With DFT (PBEsol), we obtain for site-exchange disorder in cubic Mo3Al (Pm-3n, #223) (long-range order parameter 0.50, where 1 is ordered and 0 random) a typical d_NN(Al–Al) of 2.73 Å, a typical nearest-neighbor distance from Al to Mo of 2.72 Å and a typical d_NN(Mo–Mo) of 2.45 Å.